wurtzite GaN(0001) film sandwiched between two V(110) electrodes under short-circuit boundary conditions, 8 cation planes thick, bcc V strained to fit the film, single domain, at the interface that the polarization points away from | r2SCAN+rVV10 (remark: not checked against measurements; an interface reacted) | d_int (last cation plane of the film to first plane of the electrode) 2.29 angstrom | vertical buckling in the electrode's terminating layer at the interface 0.51 angstrom | Bader charge per unit area of the electrode half nearer the interface 12.87 e/nm² | average Bader charge of the film's outermost N atoms -1.63 e | height of the film's outermost N atom relative to its last cation plane 3.35 angstrom
short-circuited TiN(111)/Al0.67Sc0.33N(0001)/TiN(111) capacitor with a wurtzite film and Ti-terminated electrodes, 8 cation planes thick, ordered alloy with zigzag chains of the rarer cation, rock-salt TiN strained to fit the film, abrupt single-domain model, with Ru in place of the metal of the electrode's first plane at its top interface, polarized toward the top interface, at the interface that the polarization points away from | r2SCAN+rVV10 (remark: not checked against measurements; the electrode is strained by up to 5.6%) | d_int (last cation plane of the film to first plane of the electrode) 2.46 angstrom | vertical buckling in the electrode's terminating layer at the interface 0.08 angstrom | Bader charge per unit area of the electrode half nearer the interface 5.73 e/nm² | average Bader charge of the film's outermost N atoms -2.18 e | height of the film's outermost N atom relative to its last cation plane 0.87 angstrom
short-circuited TaC(111)/Ga0.67Sc0.33N(0001)/TaC(111) capacitor with a wurtzite film and Ta-terminated electrodes, abrupt single-domain model, film of 8 cation layers, zigzag-chain ordering of the minority cation, NaCl-type TaC coherently strained to the film, at the interface where P points from the film into the electrode | r2SCAN+rVV10 (remark: not checked against measurements) | d_int (last cation plane of the film to first plane of the electrode) 2.20 angstrom | vertical buckling in the electrode's terminating layer at the interface 0.08 angstrom | Bader charge per unit area of the electrode half nearer the interface 2.85 e/nm² | average Bader charge of the film's outermost N atoms -1.69 e | height of the film's outermost N atom relative to its last cation plane -0.45 angstrom
a shorted capacitor of polar (Pca21) HfO2 (001) between W(110) electrodes, 8 cation planes thick, bcc W strained to fit the film, abrupt single-domain model, polarization counted from cubic fluorite, with 1/2 O added for each outermost cation at its top interface, polarized away from the top interface, at the interface that the polarization points away from | r2SCAN+rVV10 (remark: not checked against measurements) | d_int (last cation plane of the film to first plane of the electrode) 3.02 angstrom | vertical buckling in the electrode's terminating layer at the interface 0.24 angstrom | Bader charge per unit area of the electrode half nearer the interface 6.58 e/nm² | average Bader charge of the film's outermost O atoms -1.22 e | height of the film's outermost O atom relative to its last cation plane 1.76 angstrom
short-circuited capacitor of tetragonal P4mm PbZr0.5Ti0.5O3(001) with TiN(001) electrodes, 16 cation planes thick, ending in (Zr,Ti)O2 below and PbO above, ordered alloy, rock-salt TiN strained to fit the film, abrupt single-domain model, polarized toward the top interface, at the interface that the polarization points toward | r2SCAN+rVV10 (remark: not checked against measurements; the electrode is strained by up to 5.5%) | d_int (last cation plane of the film to first plane of the electrode) 2.89 angstrom | vertical buckling in the electrode's terminating layer at the interface 0.18 angstrom | Bader charge per unit area of the electrode half nearer the interface 0.34 e/nm² | average Bader charge of the film's outermost O atoms -1.23 e | height of the film's outermost O atom relative to its last cation plane -0.26 angstrom
short-circuited TiN(111)/Pca2_1-Hf0.5Zr0.5O2(001)/TiN(111) heterostructure with each electrode terminated by its Ti plane, 8 cation planes thick, ordered alloy, rock-salt TiN strained to fit the film, abrupt single-domain model, polarization counted from cubic fluorite, with Nb in place of all the outermost cations and 1/2 O added for each outermost cation at its top interface, polarized away from the top interface, at the interface that the polarization points toward | r2SCAN+rVV10 (remark: not checked against measurements; the film became distorted at an interface; the film reconstructed here) | d_int (last cation plane of the film to first plane of the electrode) 2.65 angstrom | vertical buckling in the electrode's terminating layer at the interface 0.17 angstrom | Bader charge per unit area of the electrode half nearer the interface 5.87 e/nm² | average Bader charge of the film's outermost O atoms -1.41 e | height of the film's outermost O atom relative to its last cation plane 1.56 angstrom
short-circuited TiN(111)/Pca2_1-ZrO2(001)/TiN(111) heterostructure with each electrode terminated by its Ti plane, 8 cation planes thick, rock-salt TiN strained to fit the film, abrupt single-domain model, polarization counted from cubic fluorite, with 1/2 O added and 1/2 H added for each outermost cation at its top interface, polarized toward the top interface, at the interface that the polarization points away from | r2SCAN+rVV10 (remark: not checked against measurements) | d_int (last cation plane of the film to first plane of the electrode) 2.79 angstrom | vertical buckling in the electrode's terminating layer at the interface 0.17 angstrom | Bader charge per unit area of the electrode half nearer the interface 6.01 e/nm² | average Bader charge of the film's outermost O atoms -1.41 e | height of the film's outermost O atom relative to its last cation plane 1.67 angstrom
Mo/o-ZrO2/Mo stack in short circuit ((001)-oriented Pca2_1 film, (110)-oriented metal), 8 cation planes thick, bcc Mo strained to fit the film, abrupt single-domain model, polarization counted from cubic fluorite, with 1/2 N added for each outermost cation at its top interface, polarized away from the top interface, at the interface that the polarization points away from | r2SCAN+rVV10 (remark: not checked against measurements) | d_int (last cation plane of the film to first plane of the electrode) 2.91 angstrom | vertical buckling in the electrode's terminating layer at the interface 0.36 angstrom | Bader charge per unit area of the electrode half nearer the interface 7.23 e/nm² | average Bader charge of the film's outermost N atoms -1.42 e | average Bader charge of the film's outermost O atoms -1.21 e | height of the film's outermost N atom relative to its last cation plane 1.55 angstrom
W/o-Hf0.5Zr0.5O2/W stack in short circuit ((001)-oriented Pca2_1 film, (110)-oriented metal), 8 cation planes thick, ordered alloy, bcc W strained to fit the film, abrupt single-domain model, polarization counted from cubic fluorite, with Mg in place of all the outermost cations and 1 O removed for each outermost cation at its top interface, polarized toward the top interface, at the interface that the polarization points away from | r2SCAN+rVV10 (remark: not checked against measurements; the film became distorted at an interface) | d_int (last cation plane of the film to first plane of the electrode) 2.81 angstrom | vertical buckling in the electrode's terminating layer at the interface 0.23 angstrom | Bader charge per unit area of the electrode half nearer the interface 3.38 e/nm² | average Bader charge of the film's outermost O atoms -1.25 e | height of the film's outermost O atom relative to its last cation plane 1.50 angstrom
wurtzite Al0.67Sc0.33N(0001) film sandwiched between two Mo(110) electrodes under short-circuit boundary conditions, 8 cation planes thick, ordered alloy with zigzag chains of the rarer cation, bcc Mo strained to fit the film, abrupt single-domain model, with Ta in place of the metal of the electrode's first plane at its top interface, polarized toward the top interface, at the interface that the polarization points toward | r2SCAN+rVV10 (remark: not checked against measurements) | d_int (last cation plane of the film to first plane of the electrode) 2.74 angstrom | vertical buckling in the electrode's terminating layer at the interface 0.43 angstrom | Bader charge per unit area of the electrode half nearer the interface -2.35 e/nm² | average Bader charge of the film's outermost N atoms -2.23 e | height of the film's outermost N atom relative to its last cation plane -0.37 angstrom
tetragonal P4mm PbZr0.5Ti0.5O3(001) ferroelectric capacitor with Ag(001) electrodes under short-circuit boundary conditions, 16 cation planes thick, ending in (Zr,Ti)O2 below and PbO above, ordered alloy, fcc Ag strained to fit the film, single domain, polarized away from the top interface, at the interface that the polarization points away from | r2SCAN+rVV10 (remark: not checked against measurements; an interface reacted) | d_int (last cation plane of the film to first plane of the electrode) 2.52 angstrom | vertical buckling in the electrode's terminating layer at the interface 0.00 angstrom | Bader charge per unit area of the electrode half nearer the interface 2.25 e/nm² | average Bader charge of the film's outermost O atoms -1.18 e | height of the film's outermost O atom relative to its last cation plane 1.07 angstrom
ferroelectric orthorhombic (Pca2_1) Hf0.5Zr0.5O2(111) sandwiched between short-circuited Ir(111) electrodes, 6 cation planes thick, ordered alloy, fcc Ir strained to fit the film, abrupt single-domain model, polarization counted from cubic fluorite, with 1/2 O added for each outermost cation at its top interface, polarized toward the top interface, at the interface that the polarization points toward | r2SCAN+rVV10 (remark: not checked against measurements) | d_int (last cation plane of the film to first plane of the electrode) 3.04 angstrom | vertical buckling in the electrode's terminating layer at the interface 0.17 angstrom | Bader charge per unit area of the electrode half nearer the interface 2.45 e/nm² | average Bader charge of the film's outermost O atoms -1.19 e | height of the film's outermost O atom relative to its last cation plane 1.50 angstrom
wurtzite Zn0.67Mg0.33O(0001) sandwiched between short-circuited W-terminated WN(0001) electrodes, 8 cation planes thick, ordered alloy with zigzag chains of the rarer cation, NiAs-type WN strained to fit the film, single domain, at the interface that the polarization points toward | r2SCAN+rVV10 (remark: not checked against measurements; an interface reacted; the film reconstructed here) | d_int (last cation plane of the film to first plane of the electrode) 2.43 angstrom | vertical buckling in the electrode's terminating layer at the interface 0.05 angstrom | Bader charge per unit area of the electrode half nearer the interface 2.29 e/nm² | average Bader charge of the film's outermost O atoms -1.37 e | height of the film's outermost O atom relative to its last cation plane 1.12 angstrom
ferroelectric orthorhombic (Pca2_1) Hf0.5Zr0.5O2(111) sandwiched between short-circuited Rh(111) electrodes, 6 cation planes thick, ordered alloy, fcc Rh strained to fit the film, abrupt single-domain model, polarization counted from cubic fluorite, with 1 O added for each outermost cation at its top interface, polarized away from the top interface, at the interface that the polarization points toward | r2SCAN+rVV10 (remark: not checked against measurements) | d_int (last cation plane of the film to first plane of the electrode) 2.78 angstrom | vertical buckling in the electrode's terminating layer at the interface 0.18 angstrom | Bader charge per unit area of the electrode half nearer the interface -0.80 e/nm² | average Bader charge of the film's outermost O atoms -1.25 e | height of the film's outermost O atom relative to its last cation plane 0.81 angstrom
shorted capacitor of monoclinic (P21/c) HfO2 (001) between RuAl(110) electrodes, 8 cation planes thick, clamped to the polar phase's lattice, twofold axis a along the polar phase's long axis, CsCl-type RuAl strained to fit the film, abrupt single-domain model, at the narrower of its two interfaces | r2SCAN+rVV10 (remark: not checked against measurements) | d_int (last cation plane of the film to first plane of the electrode) 2.65 angstrom | vertical buckling in the electrode's terminating layer at the interface 0.43 angstrom | Bader charge per unit area of the electrode half nearer the interface 1.75 e/nm² | average Bader charge of the film's outermost O atoms -1.36 e | height of the film's outermost O atom relative to its last cation plane 1.28 angstrom
shorted capacitor of wurtzite Al0.67Sc0.33N (0001) on Pt(111) and under Hf-ended HfN(111), 8 cation planes thick, ordered alloy with zigzag chains of the rarer cation, fcc Pt and rock-salt HfN strained to fit the film, abrupt single-domain model, polarized toward the top interface, at the interface that the polarization points away from | r2SCAN+rVV10 (remark: not checked against measurements) | d_int (last cation plane of the film to first plane of the electrode) 2.55 angstrom | vertical buckling in the electrode's terminating layer at the interface 0.42 angstrom | Bader charge per unit area of the electrode half nearer the interface 0.42 e/nm² | average Bader charge of the film's outermost N atoms -1.85 e | height of the film's outermost N atom relative to its last cation plane 0.47 angstrom
a shorted capacitor of tetragonal (P4mm) KNbO3 (001) between VN(001) electrodes, 16 cation planes thick, ending in NbO2 below and KO above, rock-salt VN strained to fit the film, started as one domain, polarized toward the top interface, polarity named as it started, at the interface that the polarization points away from | r2SCAN+rVV10 (remark: not checked against measurements; the film split into two opposed domains, so its polarization and field are only means) | d_int (last cation plane of the film to first plane of the electrode) 2.34 angstrom | vertical buckling in the electrode's terminating layer at the interface 0.18 angstrom | Bader charge per unit area of the electrode half nearer the interface 0.42 e/nm² | average Bader charge of the film's outermost O atoms -1.24 e | height of the film's outermost O atom relative to its last cation plane 0.28 angstrom
metal–ferroelectric–metal stack (P4mm BaTiO3 (001) film, RuO2 (110) electrodes with O termination, short-circuited), 11 cation planes thick, ending in TiO2, rutile RuO2 strained to fit the film, abrupt single-domain model, polarity named as it started, at the interface that the polarization points away from | r2SCAN+rVV10 (remark: not checked against measurements; the film didn't stay uniform, so its phase and any polarization are only the starting ones) | d_int (last cation plane of the film to first plane of the electrode) 1.77 angstrom | vertical buckling in the electrode's terminating layer at the interface 0.05 angstrom | Bader charge per unit area of the electrode half nearer the interface -0.13 e/nm² | average Bader charge of the film's outermost O atoms -1.12 e | height of the film's outermost O atom relative to its last cation plane 1.00 angstrom
Mo/o-Hf0.5Zr0.5O2/Mo stack in short circuit ((001)-oriented Pca2_1 film, (110)-oriented metal), 8 cation planes thick, ordered alloy, bcc Mo strained to fit the film, abrupt single-domain model, polarization counted from cubic fluorite, with Mg in place of all the outermost cations and 1 O removed for each outermost cation at its top interface, polarized toward the top interface, at the interface that the polarization points toward | r2SCAN+rVV10 (remark: not checked against measurements; the film became distorted at an interface; the film reconstructed here) | d_int (last cation plane of the film to first plane of the electrode) 2.79 angstrom | vertical buckling in the electrode's terminating layer at the interface 0.17 angstrom | Bader charge per unit area of the electrode half nearer the interface -2.90 e/nm²